Calculated properties

## CaC2-type lanthanum dicarbide
PBEsol results
phonon-limited resistivity at 300 K along the best direction: 10.96 μΩ cm
ratio of the highest to the lowest resistivity by direction: 1.64
phonon-limited resistivity at 77 K by Ziman's formula: 1.90 μΩ cm
rise of the phonon-limited resistivity with temperature at 300 K: 0.396 % per K
Drude lifetime of the electrons at 300 K: 9.8 fs
plasma energy in PBEsol: 5.79 eV

## LaCuSb<sub>2</sub> (P4/nmm, No. 129)
r²SCAN results
phonon-limited resistivity at 300 K along the best direction: 28.97 μΩ cm

## Nb<sub>2</sub>TcOs (Fm-3m, No. 225)
PBEsol results
phonon-limited resistivity at 300 K along the best direction: 28.11 μΩ cm
ratio of the highest to the lowest resistivity by direction: 1.00
phonon-limited resistivity at 77 K by Ziman's formula: 4.14 μΩ cm
rise of the phonon-limited resistivity with temperature at 300 K: 0.36 % per K
Drude lifetime of the electrons at 300 K: 5.1 fs
plasma energy in PBEsol: 5.87 eV

## PtAg (P6<sub>3</sub>/mmc, No. 194)
PBEsol results
phonon-limited resistivity at 300 K along the best direction: 4.07 μΩ cm
ratio of the highest to the lowest resistivity by direction: 1.12
Drude lifetime of the electrons at 300 K: 24.2 fs
plasma energy in PBEsol: 6.92 eV
resistivity at 300 K of a square wire 8 nm wide: 9.9 μΩ cm

## YbRhIn<sub>5</sub> (P4/mmm, No. 123)
PBEsol results
phonon-limited resistivity at 300 K along the best direction: 11.44 μΩ cm
ratio of the highest to the lowest resistivity by direction: 1.36
phonon-limited resistivity at 77 K by Ziman's formula: 2.53 μΩ cm
rise of the phonon-limited resistivity with temperature at 300 K: 0.35 % per K
Drude lifetime of the electrons at 300 K: 19.5 fs
plasma energy in PBEsol: 4.47 eV

## B2 ScPt
PBEsol results
phonon-limited resistivity at 300 K along the best direction: 19.28 μΩ cm
ratio of the highest to the lowest resistivity by direction: 1.00
phonon-limited resistivity at 77 K by Ziman's formula: 4.48 μΩ cm
rise of the phonon-limited resistivity with temperature at 300 K: 0.34 % per K
Drude lifetime of the electrons at 300 K: 4.7 fs
plasma energy in PBEsol: 7.33 eV

## BaOs<sub>2</sub>As<sub>2</sub> (I4/mmm, No. 139)
PBEsol results
phonon-limited resistivity at 300 K along the best direction: 39.56 μΩ cm
ratio of the highest to the lowest resistivity by direction: 6.71
phonon-limited resistivity at 77 K by Ziman's formula: 11.58 μΩ cm
rise of the phonon-limited resistivity with temperature at 300 K: 0.35 % per K
Drude lifetime of the electrons at 300 K: 10.4 fs
plasma energy in PBEsol: 2.92 eV

## CaOs<sub>2</sub>Si<sub>2</sub> (I4/mmm, No. 139)
PBEsol results
phonon-limited resistivity at 300 K along the best direction: 15.13 μΩ cm
ratio of the highest to the lowest resistivity by direction: 5.03
phonon-limited resistivity at 77 K by Ziman's formula: 3.17 μΩ cm
rise of the phonon-limited resistivity with temperature at 300 K: 0.37 % per K
Drude lifetime of the electrons at 300 K: 17.2 fs
plasma energy in PBEsol: 3.71 eV

## ReGa4 (Im-3m)
PBEsol results
phonon-limited resistivity at 300 K along the best direction: 54.88 μΩ cm
ratio of the highest to the lowest resistivity by direction: 1.00
phonon-limited resistivity at 77 K by Ziman's formula: 10.65 μΩ cm
rise of the phonon-limited resistivity with temperature at 300 K: 0.35 % per K
Drude lifetime of the electrons at 300 K: 5.5 fs
plasma energy in PBEsol: 4.02 eV

## LiPtH<sub>2</sub> (P4/mmm, No. 123)
r²SCAN results
phonon-limited resistivity at 300 K along the best direction: 3.16 μΩ cm
ratio of the highest to the lowest resistivity by direction: 2.66
phonon-limited resistivity at 77 K by Ziman's formula in r2SCAN: 0.25 μΩ cm
rise of the phonon-limited resistivity with temperature at 300 K in r2SCAN: 0.56 % per K
Drude lifetime of the electrons at 300 K in r2SCAN: 19.2 fs
plasma energy in r2SCAN: 7.99 eV

## Li<sub>6</sub>TlSb (R-3m, No. 166)
PBEsol results
phonon-limited resistivity at 300 K along the best direction: 25.24 μΩ cm
ratio of the highest to the lowest resistivity by direction: 1.04
phonon-limited resistivity at 77 K by Ziman's formula: 4.54 μΩ cm
rise of the phonon-limited resistivity with temperature at 300 K: 0.37 % per K
Drude lifetime of the electrons at 300 K: 8.6 fs
plasma energy in PBEsol: 4.73 eV

## CaIrH<sub>3</sub> (Pm-3m, No. 221)
PBEsol results
phonon-limited resistivity at 300 K along the best direction: 2.33 μΩ cm
ratio of the highest to the lowest resistivity by direction: 1.00
phonon-limited resistivity at 77 K by Ziman's formula: 0.25 μΩ cm
rise of the phonon-limited resistivity with temperature at 300 K: 0.60 % per K
Drude lifetime of the electrons at 300 K: 43.0 fs
plasma energy in PBEsol: 6.99 eV